Simulation summary

DFT (PBE) gives AlB2-type MgB2 in P6/mmm a resistivity times mean free path, ρλ (in the basal plane) of 8.518 10⁻¹⁶ Ω m² and a resistivity times mean free path, ρλ (along c) of 10.61 10⁻¹⁶ Ω m².
DFT (PBEsol) predicts that Mo (+1.6% (001) biaxial strain) has a resistivity times mean free path, ρλ (in the basal plane) of 6.132 10⁻¹⁶ Ω m², a resistivity times mean free path, ρλ (along c) of 5.904 10⁻¹⁶ Ω m², an energy relative to the unstrained cell of 13.60 meV/atom and a mean in-plane stress, positive in tension of 8.344 GPa.
revPBE gives CsS2 in I4/mmm a resistivity times mean free path, ρλ (in the basal plane) of 40.26 10⁻¹⁶ Ω m² and a resistivity times mean free path, ρλ (along c) of 11.59 10⁻¹⁶ Ω m².
DFT (PBEsol) predicts that body-centered cubic Li (-4.5% (001) biaxial strain) has a resistivity times mean free path, ρλ (in the basal plane) of 9.424 10⁻¹⁶ Ω m², a resistivity times mean free path, ρλ (along c) of 9.460 10⁻¹⁶ Ω m², an energy relative to the unstrained cell of 0.047 meV/atom and a mean in-plane stress, positive in tension of 0.152 GPa.